Computed values

Crystal & Case & Functional & Remark & Result \\
\hline
a-GaZnO (Ga:Zn = 1:1) & Zn atom (bonded to 4 O; 3.27 Å from the defect) at interstitial H (charge -1; as H on metal; nearest metals Zn at 1.6 Å, Ga at 2.6 Å, Zn at 2.6 Å, Zn at 3.0 Å and Ga at 3.1 Å) & r²SCAN & such values missed their lab check; a learned potential made the glass; usually not the lowest form at this charge & zinc-67 quadrupolar coupling C_Q 20.6 MHz; η (EFG) 0.27 \\
InGaZnO4 in the amorphous phase & Zn atom (bonded to 4 O; 3.54 Å from the defect) at an O vacancy (charge +2; the missing O was bonded to 1 Ga and 3 Zn; nearest metals Zn at 2.1 Å, Zn at 2.1 Å, Ga at 2.1 Å, Zn at 2.3 Å and Ga at 3.1 Å) & HSE06 on r2SCAN geometries & such values missed their lab check; a learned potential made the glass; the sign means little, as η is near 1 & zinc-67 quadrupolar coupling C_Q 14.7 MHz \\
amorphous In-Ga-Zn oxide (In:Ga:Zn = 5:1:3) & Zn atom (bonded to 4 O at 1.94 to 2.00 Å), defect-free, quenched sample 3 & LAK on r2SCAN geometries & such values missed their lab check; a learned potential made the glass & zinc-67 quadrupolar coupling C_Q 12.4 MHz \\
amorphous In-Zn oxide (In:Zn = 1:5) & Zn atom (bonded to 4 O; 3.10 Å from the defect) at interstitial H (charge -1; as a hydroxyl; nearest metals Zn at 2.4 Å, Zn at 2.4 Å, Zn at 2.6 Å, Zn at 2.8 Å and Zn at 2.9 Å) & r²SCAN & such values missed their lab check; a learned potential made the glass; it may ionize in a larger cell; metals trap two of the electrons, and in HSE06 such forms are almost never as stable as charge +1; includes a lasting rearrangement of the glass & zinc-67 quadrupolar coupling C_Q 17.4 MHz; η (EFG) 0.54 \\
amorphous multicomponent oxide with In, Ga and Zn cations in a mole ratio of 1:3:6 & Zn atom (bonded to 4 O at 1.91 to 2.02 Å), defect-free quenched configuration #2 & r2SCAN with semicore states & such values missed their lab check; a learned potential made the glass & zinc-67 quadrupolar coupling C_Q -20.4 MHz \\
a-InZnO (In:Zn = 1:1) & Zn atom (neighbours O at 1.92, 1.96 and 2.00 Å; H at 1.69 Å; nearest metal Zn at 3.01 Å; 1.69 Å from the defect) at interstitial H (charge -1; as H on metal; nearest metals Zn at 1.7 Å, Zn at 1.8 Å, In at 2.2 Å, Zn at 3.3 Å and Zn at 3.3 Å) & r²SCAN & such values missed their lab check; a learned potential made the glass; usually not the lowest form at this charge; includes a lasting rearrangement of the glass & zinc-67 quadrupolar coupling C_Q 8.6 MHz; η (EFG) 0.85 \\
a-GaZnO (Ga:Zn = 1:5) & Zn atom (bonded to 4 O; 3.17 Å from the defect) at interstitial H (charge +1; as a hydroxyl; nearest metals Zn at 2.3 Å, Zn at 2.4 Å, Zn at 2.5 Å, Zn at 2.7 Å and Zn at 3.0 Å) & LAK on r2SCAN geometries & such values missed their lab check; a learned potential made the glass; the sign means little, as η is near 1 & zinc-67 quadrupolar coupling C_Q 23.2 MHz \\
amorphous multicomponent oxide with In, Ga and Zn cations in a mole ratio of 2:1:2 & Zn atom (bonded to 4 O at 1.96 to 2.04 Å), defect-free quenched configuration #3 & HSE06 on r2SCAN geometries & such values missed their lab check; a learned potential made the glass & zinc-67 quadrupolar coupling C_Q 10.9 MHz \\